First-principles data

Q: What does RPBE on r2SCAN geometries give for Ge_Ru substitutional defect in amorphous Ru46W28N26 (site-averaged) (remark: not checked against measurements; a learned potential made the glass; only 1 site gave a value; sites were chosen for an easy hop of the host's atom)?
A: The barrier to hop into a neighbouring Ru vacancy is 0.10 eV and the activation energy of the vacancy hop relative to Ru's own (barrier difference less binding) is -0.74 eV.